Simulation summary

Formula & System & Method & Remark & Theoretical band gap (counting any defect levels) [eV] \\
\hline
B1-phase AlN with Lu occupying 50% of cation sites & stress-free, Al$_{24}$Lu$_{24}$N$_{48}$ SQS supercell, one configuration & LDA & the same calculation in HSE06 missed its lab check & 0.77 \\